YSbSe (space group I4/mmm) was studied in r²SCAN+rVV10, where its stiffness coefficient c11 equals 144 GPa, its stiffness coefficient c12 equals 71.0 GPa, its stiffness coefficient c13 equals 26.9 GPa, its stiffness coefficient c33 equals 148 GPa, its stiffness coefficient c44 equals 33.0 GPa and its stiffness coefficient c66 equals 68.4 GPa.